r2SCAN+rVV10//rev-vdW-DF2 run on OH adsorbed on Mo(321) precovered with 5.4 I per nm², 1.11 nm² cell (remark: the same calculation in rev-vdW-DF2 missed its lab check on clean surfaces) finished: formation energy ΔE_f with respect to gaseous H2O and H2 = -1.26 eV, ΔE_ads relative to the clean surface (positive = weaker adsorption) = 0.73 eV
RPBE run on one adsorbed Mg atom on an Al(111) substrate (remark: the same calculation in r2SCAN+rVV10 missed its lab check on barriers) finished: activation energy for adatom hopping along the easiest direction = 0.027 eV
HSE06 run on As-for-Ga substitution near the interface of pseudomorphic In0.5Ga0.5As on InP(001), in In0.5Ga0.5As, 8.1 Å from interface 1, bonded to 4 As atoms (remark: one site in one model; this method missed its lab check) finished: defect level above the In0.5Ga0.5As VBM for a change of charge from +1 to 0 with atoms frozen in the initial-state geometry = 0.58 eV, Franck-Condon relaxation energy in charge state 0 after the vertical transition from +1 = 0.13 eV, defect level above the In0.5Ga0.5As VBM for a change of charge from 0 to +1 with atoms frozen in the initial-state geometry = 0.34 eV, Franck-Condon relaxation energy in charge state +1 after the vertical transition from 0 = 0.12 eV, mass-weighted distortion ΔQ (+1/0) = 1.9 amu^½ Å
HSE06 run on 4H-silicon carbide, Sc_Si-F_i, 4H polytype, charge +1, spin 1/2, on the quasi-cubic site of Si, about Cs symmetry, nucleus: F with 1 C at 1.45 Å and 1 Sc at 1.88 Å, part of the defect, 2.48 Å from the atom with the most spin (remark: in a test radical the isotropic part was over 25% off the all-electron value) finished: isotropic ¹⁹F hyperfine coupling constant = 94.9 MHz, ¹⁹F dipolar hyperfine coupling T (A∥ = A_iso + 2T) = 23.8 MHz
r2SCAN+rVV10 run on Si→Ni substitution at the coincident-site-lattice interface of C54 TiSi2(001) and two-layer graphene, substituting for Si 3.7 Å from the interface plane, one solute atom per 0.59 nm², matched at 1:4 surface cells, rotated by 0.1°, graphene strained by -2.8% and -3.4%, with a the shortest axis and c the longest (remark: not checked against measurements; an idealized interface, with no sites tried inside the graphene) finished: E_seg relative to a substitutional site in bulk TiSi2 (negative if bound) = -0.82 eV
optB88-vdW//rev-vdW-DF2 run on reaction of adsorbed Al(N(CH3)2)2 with adsorbed CuI to Al(N(CH3)2)2I* + Cu* on η2 phase CuAl(001), Al/Cu-terminated, axes b < c < a (remark: this method puts whole depositions too far uphill) finished: reaction energy for separately adsorbed reactants and products = 0.21 eV
RPBE//rev-vdW-DF2 run on reaction SiHCl3* → SiCl3* + H* on Si-terminated CoSi2(111) precovered with 3.6 CO per nm², lateral cell area: 1.12 nm² finished: transition-state level on the energy profile, with the gas-phase reactant as zero = 1.30 eV, ΔE_TS relative to the clean surface (gas-phase reference for both) = 0.35 eV
rev-vdW-DF2 on r2SCAN+rVV10 geometries run on Re single atom on a free-standing 1H-WS2 monolayer with a single O-for-S substitution in the top S layer (remark: the same calculation in r2SCAN+rVV10 missed its lab check) finished: saddle-point energy for permeation relative to the free atom = 0.91 eV, energy of the penetration transition state referenced to the adatom on the pristine sheet = 2.26 eV
r2SCAN+rVV10 run on periodic bulk crystal of SnF4 (space group I4/mmm), etch reaction SnF4(s) + N2H4(g) → SnF4(N2H4)(g) finished: net reaction energy per atom removed = 0.65 eV
LAK with a full core hole on r2SCAN geometries run on amorphous Ga-Zn oxide (Ga:Zn = 2:1), O atom (neighbours Ga at 1.89 Å (which has 5 O), Ga at 1.90 Å (4 O), Zn at 2.02 Å (4 O), Zn at 2.09 Å (4 O); 3.89 Å from the defect) at an O vacancy (charge +2; the missing O was bonded to 2 Ga and 2 Zn; nearest metals Ga at 2.1 Å, Ga at 2.3 Å, Zn at 2.4 Å, Zn at 2.7 Å and Ga at 3.6 Å), 1 eV broadening, energy scale calibrated to ZnO's measured peak (remark: not checked against measurements; a learned potential made the glass) finished: O K-edge σ_abs at peak 1 of 3 = 0.89 Mb, O K-edge XANES peak height (absolute cross section, 2nd of 3 peaks) = 1.07 Mb, maximum cross-section of the 3rd of 3 peaks in the O K-edge absorption spectrum = 1.01 Mb
r2SCAN run on polar orthorhombic (Pca21) HfO2 with Mg on 3.12% of the cation sites and W on 3.12% of the cation sites, stress-free, one quasi-random Hf30MgWO64 cell, uniform polarization reversal with the polar and spacer layers swapping roles (remark: not checked against measurements) finished: polarization switching barrier = 43.0 meV per formula unit, energy of the polarization-reversed state with respect to the starting state, for a fixed dopant arrangement = -1.3 meV per formula unit, half the switched polarization along c = 51.0 μC/cm²
LAK on r2SCAN geometries run on amorphous indium-gallium oxide (1:5 In:Ga), O atom (bonded to 2 In and 2 Ga; 3.39 Å from the defect) at interstitial H (charge -1; as a hydroxyl; nearest metals Ga at 2.5 Å, Ga at 2.5 Å, Ga at 2.6 Å, Ga at 2.6 Å and Ga at 2.9 Å) (remark: such values missed their lab check; a learned potential made the glass; metals trap two of the electrons, and in HSE06 such forms are almost never as stable as charge +1; includes a lasting rearrangement of the glass) finished: ¹⁷O NMR quadrupolar coupling parameter C_Q = -2.71 MHz
HSE06 on r2SCAN+rVV10 geometries run on AlN, layered hexagonal, buckling suppressed by constraint, cation-site dopants Zn (8.33%) and Hf (8.33%), in-plane cell vectors of the wurtzite phase's (0001) plane scaled by +2% biaxial strain, one special quasi-random Al40Zn4Hf4N48 cell (remark: this method missed its lab check) finished: calculated band gap (counting any defect levels) = 3.33 eV
r2SCAN+rVV10 run on clean β-Si3N4(0001) surface, N atom (bonded to N and O) of intact adsorbed N2O, adsorbed at an areal density of 0.67/nm² (remark: the surface is metastable, as it has a lower form) finished: N-N bond distance = 1.26 Å, d(N–O) = 1.38 Å, vertical distance above the highest heavy atom of the adsorbate-free surface = 1.4 Å
RPBE on r2SCAN geometries run on TiC (titanium carbide) (space group Fm-3m, #225), point defect Rh_C, Δμ_i ≤ 0 and vacancy E_f ≥ 0 as the only bounds on the rich limits, no limits from other compounds (remark: not checked against measurements) finished: solution energy of Rh under Ti-rich conditions, relative to bulk Rh = 4.26 eV, solution energy of Rh under C-rich conditions, relative to bulk Rh = 4.76 eV
r2SCAN ΔSCF on r2SCAN+rVV10 geometries run on F-covered AlN(0001) (3 F per 4 topmost Al), Al atom (bonded to 3 C, and to F of the surface) of intact adsorbed AlMe3, adsorbed at an areal density of 1.00/nm² (remark: its lab check passed, but had no case like this; the slab has an unscreened polarization field; a bond of the surface opens) finished: final-state contribution to the Al 2p3/2 core-level shift relative to the substrate peak = 0.56 eV
PBEsol run on hydroxylated monoclinic HfO2(-111), with 2.3 terminal OH and 2.3 bridging OH per nm², band of the Hf-O stretch of O bonded to Hf and Si (mixed with the antisymmetric Hf-O stretch of O bonded to three Hf and Si; one mode per cell) at the reacting site after the step O-H* + Si2Cl6 → O-Si(SiCl3)Cl2* + HCl (SiCl3 = trichlorosilyl), 1.3 nm² cell (remark: such values missed their lab check in r2SCAN+rVV10; the product may have lower forms) finished: harmonic wavenumber = 591 cm^-1
DD-PBE0 on HSE06 geometries run on ordered Hf0.5Zr0.5O2 (space group Pc, #7), Si_Hf-W_Hf, polar orthorhombic phase, Hf and Zr in alternate (001) planes, charge +1, spin 1/2, about C1 symmetry, nucleus: Si with 4 O at 1.64 to 1.69 Å, part of the defect, 4.15 Å from the atom with the most spin finished: spin density integrated over the atom's Voronoi cell = 0.000 electrons
rev-vdW-DF2//r2SCAN+rVV10 run on Ge(111), H-capped at every top Ge atom, with F in place of 0.8 H per nm², removal of one surface atom as GeF(g), A = 1.25 nm² per surface cell (remark: not checked against measurements; an upper bound) finished: ΔE_rem (minimum over sites found, any ligands supplied by the surface) = 3.99 eV
rev-vdW-DF2 run on oxygen interstitial in the subsurface region of Ru(0001), 9 O* per cell, areal density 15.7 nm⁻², weakest-binding one moved to its minimum-energy site 2.15–4.3 Å under the surface, other O* staying adsorbed (remark: this method missed its lab check on pure metals) finished: energy relative to adsorbed O = 2.74 eV
LAK on r2SCAN geometries run on amorphous indium-zinc oxide (1:3 In:Zn), Zn atom (bonded to 5 O at 2.02 to 2.13 Å), sample 5, generated by quenching, no defect introduced (remark: such values missed their lab check; a learned potential made the glass; the sign means little, as η is near 1) finished: ⁶⁷Zn NQCC (C_Q) = 5.1 MHz
r2SCAN run on amorphous gallium-zinc oxide (1:1 Ga:Zn), Ga atom (bonded to 4 O; 2.30 Å from the defect) at interstitial H (charge +1; as a hydroxyl; nearest metals Ga at 2.3 Å, Zn at 2.4 Å, Zn at 2.5 Å, Ga at 2.7 Å and Ga at 2.8 Å) (remark: not checked against measurements; a learned potential made the glass; without the cell's charged background, about 0.2 eV higher per unit of positive charge; with the core hole its sign may differ) finished: Ga 1s binding energy shift in the initial-state approximation, relative to the Ga mean in the pristine film = 0.10 eV, initial-state Ga 1s core-level binding energy shift relative to the same atom in the defect-free structure = 0.49 eV
r2SCAN with semicore states run on amorphous In-Ga-Zn oxide (In:Ga:Zn = 1:4:1), Ga atom (bonded to 4 O at 1.84 to 1.89 Å), defect-free, quenched sample 5 (remark: such values missed their lab check; a learned potential made the glass) finished: nuclear quadrupole coupling constant C_Q of ⁷¹Ga = -13.9 MHz
ωB97M-V//ωB97X-D3(BJ) run on gas-phase abstraction by NH2 from the cobalt complex Co(tmeda)Cl2, yielding Co(CH3N(CH2)CH2CH2N(CH3)CH3)Cl2 and NH3, tmeda: tetramethylethylenediamine (remark: this method missed its lab check on transition metals' reaction enthalpies; spin-contaminated) finished: heat of reaction ΔH at 298 K = -82.2 kJ mol⁻¹, molar Gibbs energy change on reaction at 100 °C and a pressure of 1 bar = -79.1 kJ mol⁻¹, molar Gibbs energy change on reaction at 200 °C and a pressure of 1 bar = -78.4 kJ mol⁻¹, molar Gibbs energy change on reaction at 300 °C and a pressure of 1 bar = -77.7 kJ mol⁻¹, molar Gibbs energy change on reaction at 400 °C and a pressure of 1 bar = -77.0 kJ mol⁻¹